First-principles data

According to r²SCAN+rVV10, the etch step (*Ge)2(*GeH)SiH + HCl(g) → (*Ge)(*GeH)SiHCl + *GeH (HCl breaking the Si-Ge back bond; Ge in place of three of the site's Si neighbours) on Si(100)-(2×1), with one H on each dimer atom (1.18 nm² cell) (remark: this method missed its lab check on barriers; a lower path may exist; other bonds change too) has an intrinsic activation energy (relative to the adsorbed reactant) of 1.35 eV, a saddle-point energy relative to the separated reactants of 1.18 eV and an overall barrier (largest rise from any state to a later one) of 1.35 eV.
At the r²SCAN+rVV10 level, polar orthorhombic (Pca21) ZrO2 with La on 6.25% of the cation sites and compensating vacancies on 1.56% of the O sites ((001) film at -2% biaxial strain, one quasi-random Zr30La2O63 cell, single domain, axis 1 the long one and 3 along the polarization as counted from fluorite) (remark: not checked against measurements) shows a stiffness coefficient C11 of 395 GPa, a stiffness coefficient C22 of 340 GPa, a stiffness coefficient C33 of 380 GPa, a stiffness coefficient C23 of 141 GPa, a stiffness coefficient C13 of 134 GPa and a stiffness coefficient C12 of 167 GPa.
According to RPBE on rescaled r²SCAN geometries, an additional O atom in a-W2C (in one cell, at the most stable site, with nearby atoms W 2.07, W 2.08, W 2.12, W 2.14, W 2.19 Å away, without zero-point energy) (remark: not checked against measurements; a learned potential made the glass) has an E_sol (most stable site, per atom, vs. triplet O2 gas) of -1.47 eV.
According to B3LYP-D4/C-PCM, the transition state in the aqueous cleavage of the Si-O bond of Si(CH3)2-O in the ring Si(CH3)2O(SiH2O)2 (a cluster model of a low-k organosilicate) by water (helped by H3PO4) (3 further explicit waters, etchant at 1 mol/L, direct path with no adduct; at this point: Si-O forms, Si-O breaks and 2 H transfers) has an internuclear distance of the scissile Si–O bond to the leaving group of 1.976 Å, a modulus of the imaginary frequency ω_i of 216 cm⁻¹, a length of the partially formed Si-O bond of 2.001 Å and an angle between the incoming and leaving groups at the reaction center of 173 °.
At the r²SCAN+rVV10 level, an individual Rh atom on the (110) surface of Cu shows a place-exchange energy with a surface atom of -0.333 eV.
At the harmonic transition-state theory on rev-vdW-DF2 level, the reaction Rh(acac)(CO)2* → Rh(CH3C(O)CHC(CH2)O)(CO)2* + H* on Rh(111) precovered with 23.5 B per nm² (1.57 nm² cell, acac: acetylacetonate) (remark: this method missed its lab check on clean surfaces' barriers; the layer has a lower arrangement that the search missed; the barrier may be too high, as the path starts above the reactants' lowest state; the surface itself rearranges; the search may have missed a lower arrangement of the layer; may be too fast, as any rise to the separated fragments isn't counted) shows a log10 of the reactive uptake coefficient per gas-surface collision at T = 300 °C of 0.0.
At the r²SCAN+rVV10//rev-vdW-DF2 level, an adlayer of NH on Al-terminated γ-TiAl(110) (1.37 nm² cell) (remark: not checked against measurements; the surface itself rearranges; the slab's lower magnetic state isn't used) shows a ΔE_f per adsorbate at 13.1 nm^-2 vs. NH3(g) and H2(g), mean of -0.92 eV and a ΔE_f per adsorbate at 17.5 nm^-2 vs. NH3(g) and H2(g), mean of -0.79 eV.
According to LC-ωPBE-D3(BJ)/SMD//B3LYP-D4, the aqueous reaction H2O2 + GeH(SiH3)3 → H2O + GeH(SiH3)2(OSiH3) (undissociated molecules at 1 mol/L in pure water, no explicit solvent) (remark: checked against only a few measurements) has a reaction free energy at 25 °C of -403.6 kJ/mol.
According to transition-state theory on ωB97M-V//r²SCAN+rVV10, the etch step (*O)3Si(CH3) + HF(g) → (*O)3SiF + CH4(g) (HF replacing CH3) on amorphous SiO2 with 4.1 Si-CH3 per nm² (one Si at the site coordinated before the step to O at 1.62, 1.64 and 1.67 Å and C at 1.85 Å, 1.45 nm² simulation cell) (remark: r2SCAN+rVV10 missed its lab check on barriers; may include the release of crowding strain; one patch of a glass that a learned potential made; one site of one small amorphous model) has a log10 r (r in s⁻¹ per free site) from the gas phase at 1 Torr, 25 °C of -23.0, a log10 r (r in s⁻¹ per free site) from the gas phase at 1 Torr, 250 °C of -12.2, a log10 r (r in s⁻¹ per free site) from the gas phase at 1 Torr, 600 °C of -6.4, a log10 k_ads→TS (s⁻¹) at 25 °C, adsorbed state as reactant of -19.5, a log10 k_ads→TS (s⁻¹) at 250 °C, adsorbed state as reactant of -6.2 and a log10 k_ads→TS (s⁻¹) at 600 °C, adsorbed state as reactant of 0.9.
According to r²SCAN+rVV10//rev-vdW-DF2, the reaction HF* → F* + H* on Ru(0001) precovered with 9.8 F per nm² (1.02 nm² cell) (remark: the same calculation in rev-vdW-DF2 missed its lab check on clean surfaces' barriers; an adsorbed state may be short-lived; the barrier may be too high, as the path starts above the reactants' lowest state; the layer rearranges into a higher form than its reference, and a lower one may exist) has a forward activation barrier from the adsorbed reactant of 1.74 eV.
At the ωB97M-V/C-PCM//B3LYP-D4 level, the reaction HBr + In(OH)2(PH2)(H2O) → PH3 + InBr(OH)2(H2O) in aqueous solution (1 M in pure H2O, no dissociation, no explicit solvent waters) (remark: checked against only a few measurements) shows a reaction free energy at 25 °C of -78.9 kJ/mol.
According to DFT (LDA), antipolar orthorhombic (Pbca) HfO2 with Zr on 75% of the cation sites, with the dopants filling adjacent cation planes in turn, normal to the polar phase's a axis (no applied stress or strain, modeled with a Zr24Hf8O64 cell) has a calculated energy gap (counting any defect levels) of 3.91 eV.
According to r²SCAN+rVV10, W adatom on a free-standing 1H-WS2 monolayer with two neighbouring V_S2 column vacancies, top and bottom S missing in each (activated state for permeation through the membrane) has an E_def(sheet) of 5.22 eV.
At the LC-ωPBE-D3(BJ)/SMD//B3LYP-D4 level, the reaction H2O + SiH(GeH3)2(SiH3) → SiH(OH)(GeH3)(SiH3) + GeH4 in aqueous solution (1 M in pure H2O, no dissociation, no explicit solvent waters) (remark: checked against only a few measurements) shows a reaction free energy at 25 °C of -37.7 kJ/mol.
At the DFT-HSE06 level, an O vacancy in amorphous In-Ga oxide (In:Ga = 1:2) (180-atom sample no. 6) (remark: a learned potential made the glass; not checked against measurements; the RPA puts such levels lower in energy) shows a CTL (+2/0) depth from the CBM, most stable site at each charge of -0.04 eV.
At the harmonic transition-state theory on RPBE//rev-vdW-DF2 level, the reaction NH2* + O* → NH* + OH* on Si-terminated CoSi2(111) shows a log10 k_b (s⁻¹ per site, unit coverages) at 300 °C of 12.3.
According to vdW-DF2, MoCl5 adsorbed on the bare (110) facet of Mo (0.89 intact molecules per nm²) (remark: at best metastable, as a reacted form is lower in r2SCAN+rVV10) has a d(Mo_ads–Mo_surf), shortest of 2.63 Å.
According to PBEsol on r²SCAN geometries, an extra Mo atom in amorphous TiO2 (mean over cells' lowest sites) (remark: not checked against measurements; a learned potential made the glass) has a transition level (+6/+5) above E_v of 1.92 eV.
According to transition-state theory on ωB97M(2)//PBE0-D3(BJ), the gas-phase reaction AlCl2(O2CH) → AlHCl2 + CO2 (remark: not checked against measurements) has a log10 k_uni (s⁻¹) in the high-pressure limit at 200 °C of -7.4, a log10 k_uni (s⁻¹) in the high-pressure limit at 300 °C of -3.7 and a log10 k_uni (s⁻¹) in the high-pressure limit at 400 °C of -1.1.
At the DFT-PBEsol level, vacancy-compensated La-doped Pca2₁ Hf0.5Zr0.5O2, La on 6.25% of cation sites and vacancies on 1.56% of O sites ((111)-oriented film at -1% biaxial strain, single Hf15Zr15La2O63 special quasirandom structure, lowest unconstrained polarization-switching path found for 32 formula units) (remark: not checked against measurements) shows a polarisation switching barrier of 38.1 meV per formula unit.
According to r²SCAN+rVV10//rev-vdW-DF2, SiHF* decomposition to SiH* + F* on the Si termination of C49-TiSi2(021) in the a < c < b cell setting (remark: the same calculation in rev-vdW-DF2 missed its lab check) has a forward activation barrier from the adsorbed reactant of 0.72 eV.
At the DFT (LDA) level, polar orthorhombic HfO2 (space group Pca2_1) with 3.12% of the cations replaced by In and 3.12% by Nb (0 GPa, Hf30InNbO64 quasirandom supercell, single configuration, single domain, 1-axis on the long axis, 3-axis on the polarization vector as defined from cubic fluorite) (remark: not checked against measurements) shows a stiffness coefficient C44 of 95 GPa, a stiffness coefficient C55 of 99 GPa and a stiffness coefficient C66 of 141 GPa.
At the B2GP-PLYP-D3(BJ)//ωB97X-D3(BJ) level, the gas-phase dissociative ionization e⁻ + AlMe2(CF3) → AlMe(CF3)⁺ (rearranged) + CH3 + 2 e⁻ (remark: not checked against measurements) shows a thermodynamic threshold (T = 0 K) of 9.26 eV.
According to DFT-r2SCAN, an In atom (bonded to 6 O; 2.88 Å from the defect) at interstitial H (charge -1; as a hydroxyl; nearest metals In at 2.7 Å, In at 2.8 Å, In at 2.8 Å, In at 2.8 Å and In at 2.9 Å) in amorphous indium-zinc oxide (5:1 In:Zn) (remark: such values missed their lab check, which had only other elements; a learned potential made the glass; metals trap two of the electrons, and in HSE06 such forms are almost never as stable as charge +1; includes a lasting rearrangement of the glass) has a C_Q (e²qQ/h) of ¹¹⁵In of 290 MHz and a quadrupolar asymmetry parameter η_Q of 0.70.
According to ωB97M-V//r²SCAN+rVV10, the reaction C7H5O2* + H* → PhCOOH at a full inhibitor layer of benzoic acid (bound by PhCOOH + NH2* → C7H5O2* + NH3; 4.3 per nm²) on non-crystalline Si3N4 with 4.3 surface NH2 and 4.3 surface NH per square nanometer (lateral cell area: 1.16 nm²) (remark: r2SCAN+rVV10 missed its lab check on layers' densities and losses; its edge-sharing tetrahedra may be unusually reactive; one patch of a glass that a learned potential made; the saddle may be that of another motion; the slab has a lower form) has a barrier height of 2.63 eV.
According to a collision-limit estimate on PBE0-D3(BJ), the gas-phase reaction La(NMe2)3 → La(NMe2)2 + NMe2 (remark: not checked against measurements) has a log10 of the upper limit to the high-pressure-limit rate constant (s⁻¹) at 200 °C of -15.6, a log10 of the upper limit to the high-pressure-limit rate constant (s⁻¹) at 300 °C of -9.4 and a log10 of the upper limit to the high-pressure-limit rate constant (s⁻¹) at 400 °C of -5.1.
According to harmonic transition-state theory on rev-vdW-DF2, *Al(CH3)BrCl → *AlBrCl + *CH3 on the Al-terminated (110) facet of Al3Ti (remark: this method missed its lab check on barriers) has a log10 of the forward rate coefficient in s⁻¹ at 200 °C of 8.7, a log10 of the forward rate coefficient in s⁻¹ at 300 °C of 9.3, a log10 of the forward rate coefficient in s⁻¹ at 400 °C of 9.7, a log10 k_b (s⁻¹ per site, unit coverages) at 300 °C of 11.6 and a log10 of the reactive uptake coefficient per gas-surface collision at T = 300 °C of 0.0.
At the ωB97M-V/SMD//B3LYP-D4 level, the breaking of the Si-O bond in a cluster model of SiO2, Si(OSiH3)2F-OSiH3, by H3PO4 with H3O⁺ participation in the aqueous phase (explicit solvation by 3 extra waters, 1 molar etchant in preassociated form, associative channel) (remark: this method missed its lab check) shows a ΔG_RC relative to isolated reactants (T = 25 °C) of 19.3 kJ/mol, a free energy of the Si–O bond-forming transition state TS1 relative to the isolated reactants at 25 °C of 52.0 kJ/mol, a ΔG for forming the first intermediate, an adduct, from the separate reactants at 25 °C of 43.4 kJ/mol, a Gibbs free energy of the second intermediate (adduct) relative to the separated reactants at 25 °C of 58.9 kJ/mol, a G_rel of the 3rd TS (Si-O bond-breaking step, T = 25 °C, zero at isolated reactants) of 60.8 kJ/mol and a ΔG_PC relative to isolated reactants (T = 25 °C) of 35.8 kJ/mol.
At the DFT-HSE06 level, a defect pair of a substitutional magnesium impurity at the aluminum site and an aluminum monovacancy (Mg_Al–V_Al) in theta-aluminium oxide (minimum-energy geometry along the jump path) (remark: a rival form or path lies close; the pair may not be bound; not checked against measurements) shows a relaxation volume ΔV_rel of the -4 charge state, Fermi energy at the valence band edge of 5.1 Å^3 and a relaxation volume in charge state -4 with the Fermi level at the conduction band minimum of -24.0 Å^3.
According to HSE06 ΔSCF on r²SCAN geometries, antisite silicon on the hafnium sublattice (Si_Hf) in hafnon (hafnium(IV) silicate) (charge -2, atom: Si with 4 O at 1.89 to 2.44 Å, part of the defect) (remark: such values missed their lab check; the frozen core may make Si's shifts 10 to 20% too large) has a ΔE_B(Si 2p) relative to the perfect crystal of -1.45 eV.
According to DFT-r2SCAN, an H atom (neighbours Ga at 1.62 Å (which has 3 O), Zn at 1.72 Å (3 O); nearest O at 2.67 and 2.68 Å) at an O vacancy holding one H (charge -1; as H on metal; the missing O was bonded to 1 In, 1 Ga and 2 Zn; nearest metals Ga at 1.9 Å, Zn at 2.0 Å, In at 2.2 Å, Zn at 2.7 Å and Ga at 3.5 Å) in InGaZnO4 in a low-density amorphous state at 5.53 g/cm³ (remark: such values missed their lab check, which had only other elements; a learned potential made the glass; it may ionize in a larger cell; metals trap two of the electrons, and in HSE06 such forms are almost never as stable as charge +1) has a ²H quadrupole coupling C_Q (eQV_zz/h) of 0.085 MHz and a quadrupolar asymmetry parameter η_Q of 0.21.
According to optB88-vdW//r²SCAN+rVV10, the reaction Ru(dmpd)2 → C14H21Ru* + H* (by C-H scission; Ru(dmpd)2 = bis(2,4-dimethylpentadienyl)ruthenium) on amorphous MoO3 with 4.1 OH per nm² (a model of molybdenum's native oxide) (1.46 nm² cell) (remark: r2SCAN+rVV10 missed its lab check on barriers; from a constrained structure, not a true saddle; its electronic state is in doubt; one patch of a glass that a learned potential made) has a ΔE‡ relative to the separated reactants of -0.03 eV.